DFT results

- Sr2OPo (space group P4/nmm): RS-DDH theoretical smallest direct gap 2.823 eV